DFT results

crystal	case	functional	remark	result
amorphous Ta2O5 surface with an OH density of 4.7 nm⁻²	reaction O-Hf(C5H5)(NMe2)2* + H2O → O-Hf(C5H5)(NMe2)(OH)* + HNMe2 (co-reactant's ligand exchange; following O-H* + HfCp(NMe2)3 → O-Hf(C5H5)(NMe2)2* + HNMe2; the grafted Hf is bonded to one O of the surface), periodic surface cell, 1.27 nm²	r2SCAN+rVV10	not checked against measurements; one patch of a glass that a learned potential made	ΔE_ads before reaction (negative if bound) -0.82 eV; reaction energy from separated reactants to separated products, best site found -1.15 eV
Ge-I	lattice vacancy (Va_Ge), at the measured lattice, charge -2, spin 1, about C3v symmetry, nucleus: Ge with 4 Ge at 2.46 to 2.52 Å, 4.44 Å from the atom with the most spin, mean of 3 alike	PBEsol on HSE06 geometries	the ground state is unsure; probably depends on the cell's size; sensitive to the k-mesh	Voronoi atomic spin population ρ 0.018 electrons
clean Mo(110)	Mo(CO)6 adsorbed on a full inhibitor layer of C6H6 (bound by C6H6 → C6H5* + ½ H2; 2.6 per nm²), less one molecule per cell,, simulation cell cross-section 1.54 nm²	r2SCAN+rVV10	the adsorbed molecule has taken so much charge that it has all but reacted	shortest distance from the molecule's C to the surface's Mo 1.99 Å; vertical position of the precursor's Mo atom relative to the topmost non-hydrogen atom of the unperturbed layer, positive above 0.0 Å; adsorbate net charge from Bader analysis -3.59 e
Al-substituting Ti at the [001] symmetric tilt Σ5 (310) grain boundary in CsCl-type IrAl	A = 0.85 nm² per solute	RPBE	not checked against measurements	segregation energy at the most stable site, relative to a substitutional site in bulk IrAl (negative = favorable segregation) -0.52 eV